First-principles data

1. Na2PdH2 [I4/mmm]: r²SCAN H s-projected DOS at the Fermi energy 0.008 per eV per atom of any kind